According to PBEsol, AlCu₂Ir (#160) (at 2.5 GPa) has a cell volume per atom of 12.5 Å³/atom.
At the PBE+D3(BJ) level, CdCl2-type nickelous chloride (#166) shows a magnetic moment of 0.67 μB per atom.
According to rSCAN, CdIn2Te4 (I-4) (on the lattice of CdGa2Te4) has an electron band mass of 0.18 mₑ. When unstrained CdIn2Te4 (I-4) is measured, the electron mass is 0.15 m_e (approximate, nearly independent of composition across the CdIn2Se4-CdIn2Te4 alloys, thermoelectric power).
At the PBE level, AlGa₂BAs₄ (#6) (under uniaxial strain of -0.75% in the [100] direction) shows a hole effective mass mh* harmonically averaged over directions of 0.127 mₑ, an E_strain of 0.382 meV atom⁻¹ and a uniaxial stress (+ tensile, − compressive) of -0.734 GPa.
According to LDA, IrSrPb₂O₆ (#225) (at 6 GPa) has a cell volume per atom of 13.9 Å³/atom.
According to PBE, Pd₃TaTi₂Si₃ (#38) (applied [010]–[100] shear of +4.5%) has an electronic density of states near the Fermi level (within about 0.2 eV) of 0.499 states/eV per atom, an E_strain of 11.11 meV atom⁻¹ and a σ_shear of 5.180 GPa.
According to PBEsol+D3(BJ), rutile germanium(IV) oxide has a lowest optical phonon frequency at Γ (imaginary shown as negative) of 135.3 cm^-1.
According to SCAN, Pb₃Sn₂Ge₅ (#119) has a cell volume per atom of 30.6 Å³/atom.
At the PBE0+D4 level, CdCa₅O₆ (#8) (+1.5% axial strain along [100] at fixed cross-section) shows a theoretical band gap of 4.48 eV.
At the MACE-MPA-0 (machine-learned potential) level, Nb3TiO8 (P2/m) (+0.75% uniaxial strain along [001]) shows a cell volume per atom of 11.9 Å³/atom.
At the PBE level, KCr3O8 (C2/m) (-2% uniaxial strain along [001]) shows a largest atomic spin magnetic moment of 2.656 Bohr magnetons.
At the PBEsol level, Y2TlP3 (P-6m2) shows a D_calc of 5.809 g/cm³, an average nearest-neighbor distance ⟨dNN⟩ of 2.803 Å, an a of 3.943 Å, a c of 10.09 Å and a mean Tl-site bond distance (CN = 6) of 2.855 Å.
According to PBEsol, InAuPdPt (#25) (+1% (001) biaxial strain, out-of-plane dimension fixed) has a theoretical band gap of 0.00 eV.
At the PBE level, WNb (#221) shows a cell volume per atom of 16.9 Å³/atom.
At the PBE level, Ga₃LuO₆ (#8) ((010) biaxial strain, ε = +1.2%) shows a cell volume per atom of 12.3 Å³/atom.
According to WC, Ni₃FeSi₂ (#164) (at 3 GPa) has an electronic density of states near the Fermi level (within about 0.2 eV) of 0.571 states/eV per atom, a spin polarisation near the Fermi level of -11.13 % and a largest atomic spin magnetic moment of 0.812 Bohr magnetons.